According to Meep, on r2SCAN+rVV10, AuTl$_{2}$Bi (space group Cmcm) has a wire-grid PER at 248 nm of 18.7 dB and a transmittance of the wire-grid polariser at a wavelength of 248 nm of 47 %. According to r²SCAN, NiGaAlO$_{4}$ (space group Imma) has a computed band-gap energy of 2.2 eV. According to r2SCAN with spin-orbit coupling, Mg7Au2Sn (space group R-3m) has a signed inversion gap at the r2SCAN level (positive if normal, negative if inverted) of -0.16 eV. At the Meep, on r2SCAN level, UNi$_{2}$Sn$_{2}$ (space group I4/mmm) shows a wire-grid PER at 365 nm of 27.0 dB and a transmittance of the wire-grid polariser at a wavelength of 365 nm of 66 %. At the r²SCAN level, a (40$\bar{4}$1)-oriented Sc(OH)$_{3}$ surface (space group R$\bar{3}$) shows a surface formation energy of 0.9 J/m2. According to r²SCAN, MgGaAl (space group Pnma) has a heat of formation of -0.1 eV/atom. At the r2SCAN with the coupling to phonons level, Pr3PdPt2Al3 (space group P-62m) shows a Sommerfeld constant γ from r2SCAN of 20.02 mJ/(mol K²). At the r²SCAN level, the (20-23) surface of Ta2Cr3Si (space group P63/mmc) (no spin) shows a surface formation energy of 3.5 J/m2. At the rev-vdW-DF2 level, SrGaGe (space group P6$_{3}$/mmc) shows a heat of formation of -0.6 eV/atom. At the r²SCAN level, Y$_{2}$Ni$_{2}$Al (space group Immm) shows a heat of formation of -0.5 eV/atom. According to r2SCAN+U, TlBa$_{2}$FeO$_{5}$ (space group C2/c) has a heat of formation of -2.1 eV/atom. At the HSE06, with r2SCAN's spin-orbit correction level, CsHg$_{2}$Br$_{4}$ (space group P1) shows a computed band gap energy E$_{g}$ of the photodiode material of 2.92 eV. At the isotropic Eliashberg theory in r2SCAN level, Nb$_{5}$B$_{6}$ (space group Cmmm) shows a superconducting critical temperature T$_{c}$ from the isotropic Eliashberg equations of 0.1 K. At the r²SCAN level, Mn5PdS8 (space group F-43m) (remark: without scattering by electrons or spins; metallic, and in good metals electrons carry most of the heat; the lattice part leaves out scattering by electrons, so may be too high) shows a κ$_{L}$ along a at 300 K (BTE, r2SCAN) of 4.35 W/(m·K), a lattice thermal conductivity along the b axis at 300 K (BTE, r2SCAN) of 4.35 W/(m·K), a c-axis lattice thermal conductivity at 300 K from the Boltzmann transport equation with r2SCAN of 4.35 W/(m·K), a mean κ$_{lat}$ at 300 K with no phonon–isotope scattering (r2SCAN phonon BTE) of 4.37 W/(m·K) and a largest principal value of the r2SCAN BTE lattice thermal conductivity tensor at 300 K of 4.35 W/(m·K). At the r2SCANh level, Sr$_{2}$P$_{2}$S$_{6}$ (space group P2$_{1}$/c) shows a computed band-gap energy of 4.2 eV. At the r2SCAN, Reuss's bound at 300 K level, CuHg$_{2}$AlS$_{4}$ (space group I$\bar{4}$) shows a r2SCAN Reuss-averaged bulk modulus at 300 K of 68.5 GPa.